Calculated properties

amorphous ternary oxide containing gallium and zinc in a mole ratio of 1 to 1, O atom (bonded to 1 Ga and 2 Zn; 2.69 Å from the defect) at an O vacancy (charge +2; the missing O was bonded to 2 Ga and 1 Zn; nearest metals Ga at 1.6 Å, Ga at 2.0 Å, Zn at 2.0 Å, Zn at 3.0 Å and Zn at 3.4 Å) | r2SCAN meta-GGA (remark: not checked against measurements; a learned potential made the glass; includes a lasting rearrangement of the glass; without the cell's charged background, about 0.2 eV higher per unit of positive charge; with the core hole its sign may differ) | O 1s binding energy shift without final-state effects, relative to the O average in the defect-free film: -0.23 eV | initial-state O 1s core-level shift (CLS) from the same atom's binding energy in the pristine structure: 0.17 eV
Ga DB (N_3 back-bonds) with added H near the Al2SiO5/GaN(0001) interface, distance from interface 1 0.8 Å, within GaN, (0001) Ga-face in contact with Al2SiO5 | r2SCAN meta-GGA (remark: one site in one model; a lower structure may be missing; a form with H as a separate proton is probably lower; not checked against measurements) | binding energy of H referenced to interstitial H (5.1 Å into GaN), Fermi energy at the VBM of GaN, positive = bound: -1.47 eV
β-Si3N4(0001) slab with 6.0 NH2 and 6.0 NH surface sites per nm², reaction N-SiH(NH2)2* + NH3 → N-Si(NH2)3* + H2 (co-reactant's ligand exchange; following N-H* + SiH2Cl2 → N-SiH2Cl* + HCl and then N-SiH2Cl* + NH3 → N-SiH2(NH2)* + HCl and then N-SiH2(NH2)* + NH3 → N-SiH(NH2)2* + H2; the grafted Si is bonded to one NH of the surface), simulation cell of area 1.50 nm² | HSE06-D3(BJ)//r²SCAN+rVV10 (remark: r2SCAN+rVV10 missed its lab check on barriers; a higher saddle may lie on the way) | barrier height ΔE‡ referenced to the adsorbed reactant state: 1.66 eV | energy of the transition state with respect to the infinitely separated reactants: 1.29 eV | reverse activation energy relative to the adsorbed products: 1.79 eV
individual O atom on a defect-free, free-standing trigonal prismatic (1H) WSe2 monolayer | rev-vdW-DF2 on r²SCAN+rVV10 geometries (remark: r2SCAN+rVV10 missed the one such barrier measured; a lower site may be missing; the highest hop lies on one face, not in the crossing; partly strain, at r2SCAN+rVV10's lattice constant) | E_pen from the most stable site: 2.25 eV
Zn on B's site beside an adatom of H in free-standing monolayer h-BN | r²SCAN+rVV10 + spin-orbit coupling (remark: such values missed their lab check) | E(0/+) - E_VBM: -0.50 eV | ε(+1/0) vs. vacuum: -6.54 eV | acceptor ionization energy (-/0): 3.61 eV | ε(0/-1) vs. vacuum: -2.43 eV | E(2-/-) - E_VBM: 5.49 eV | ε(-1/-2) vs. vacuum: -0.55 eV
aluminium nitride, Hg_Al, charge +1, spin 1, about Cs symmetry, nucleus: Al with 4 N at 1.87 to 1.90 Å, 3.84 Å from the atom with the most spin, mean of 2 alike | HSE06 hybrid DFT (remark: the isotropic part lacks core polarization) | smallest-magnitude principal value of the ²⁷Al hyperfine tensor: -2.65 MHz | aluminum-27 A-tensor principal value ranked second by magnitude: -4.10 MHz | principal ²⁷Al hyperfine coupling of largest magnitude: -4.26 MHz
a-In–Ga–Zn–O with cation ratio In:Ga:Zn = 1:4:1, O atom (bonded to 3 Ga; 2.79 Å from the defect) at an O vacancy (charge +2; the missing O was bonded to 1 In and 2 Ga; nearest metals Ga at 2.6 Å, In at 2.6 Å, Ga at 2.8 Å, Ga at 3.0 Å and Ga at 3.2 Å) | HSE06 on r²SCAN geometries (remark: such values missed their lab check; a learned potential made the glass) | ¹⁷O quadrupolar coupling constant C_Q: 5.27 MHz
molybdenum mononitride [Pnma], Mg_Mo | PBEsol on r²SCAN geometries (remark: not checked against measurements; the perfect host can distort, which makes this less sure) | defect formation energy of dissolved Mg, chemical potentials fixed by bulk Mg and bulk Mo: -0.54 eV